Computed values

orthorhombic B2NbSc (Pmn21), (100) facet, 9.5 Å thick film | DFT-PBE | surface energy: 2.50 J m-2
orthorhombic AlCuTi2 (Pmmm), (110) facet, 9.2 Å thick film | DFT-PBEsol | surface energy: 1.91 J m-2
rhombohedral N2TiZr (R-3m), (11-20) facet, 9.3 Å thick film | PET-OMAD-S (machine-learned potential) | surface energy: 2.81 J m-2
monoclinic Al2GaN4Y (C2/m), (010) facet, 6.1 Å thick film | DFT-r2SCAN | surface energy: 1.88 J m-2
tetragonal AuTl2 (I4/mcm), (101) facet, 4.4 Å thick film | DFT-r2SCAN (remark: doubtful: it includes the strain energy of another functional's geometry) | surface energy: 0.36 J m-2
orthorhombic AsNbPTa (Imm2), (100) facet, 10.0 Å thick film | DFT (LDA) | surface energy: 2.83 J m-2
GeSiCSn (P3m1), (11-20) surface, 5.6 Å film | DFT-PBE | surface energy: 0.91 J m-2
orthorhombic Al2Ti (Cmmm), (010) facet, 12.0 Å thick film | SevenNet-l3i5 (machine-learned potential) | surface energy: 1.45 J m-2
monoclinic C3Ge2Si5 (C2), (100) facet, 7.6 Å thick film | PET-MAD-S 1.6 (machine-learned potential) (remark: doubtful: the cells may differ in a second way, such as a distortion that only some of them made, so their differences needn't come from the stated change) | surface energy: 1.66 J m-2
hexagonal AsW (P63mc), (10-10) facet, 5.2 Å thick film | PET-OMAD-S (machine-learned potential) | surface energy: 0.95 J m-2
rhombohedral CaF2HfO2 (R3m), (11-20) facet, 3.7 Å thick film | SevenNet-0+D3(BJ) (machine-learned potential) | surface energy: 0.87 J m-2
cubic indium monotelluride (InTe) (Fm-3m), (110) facet, 15.6 Å thick film | PET-OMat-S (machine-learned potential) | surface energy: 0.24 J m-2
Rh2SiGe (Pmc21), (010) surface, 6.4 Å film | DFT (LDA) (remark: doubtful: it includes the strain energy of another functional's geometry) | surface energy: 2.58 J m-2
tetragonal copper aluminum ditelluride (CuAlTe2) (I-42d), (110) facet, 6.4 Å thick film | DFT-PBEsol | surface energy: 0.37 J m-2
monoclinic N5NbTi2Zr2 (C2/m), (100) facet, 13.6 Å thick film | DFT-PBE | surface energy: 2.50 J m-2
tetragonal BiLiPd2 (P4/mmm), (110) facet, 7.2 Å thick film | PET-OMat-S (machine-learned potential) | surface energy: 0.51 J m-2
Mg3ZnS4 (P-6m2), (11-20) surface, 10.6 Å film | DFT-PBEsol | surface energy: 0.52 J m-2
alpha-zirconium monosilicide, (100) facet, 10.4 Å thick film | DFT-r2SCAN (remark: doubtful: it includes the strain energy of another functional's geometry) | surface energy: 2.48 J m-2
MgCdS2 (R-3m), (11-20) surface, 15.2 Å film | DFT-r2SCAN | surface energy: 0.86 J m-2
trigonal FeLiSSe (P3m1), (11-20) facet, 5.3 Å thick film | DFT-r2SCAN (remark: doubtful) | surface energy: 0.19 J m-2
body-centered tetragonal indium, (001) facet, 15.7 Å thick film | PET-OMat-S (machine-learned potential) | surface energy: 0.36 J m-2 [expt.: In (I4/mmm): mean surface energy 0.674 J/m² (high temperature, near melting point)]
trigonal HfN3Zr2 (P-3m1), (10-10) facet, 5.6 Å thick film | PET-OMAD-S (machine-learned potential) | surface energy: 2.85 J m-2
hcp zinc (P63/mmc), (0001) facet, 16.8 Å thick film | PET-OMat-S (machine-learned potential) | surface energy: 0.40 J m-2 [expt.: surface energy 0.575 J/m² (hcp, single crystal, (0001) face, cleavage)]
Zr3CN2 (P-3m1), (10-10) surface, 8.5 Å film | SevenNet-0 (machine-learned potential) | surface energy: 2.23 J m-2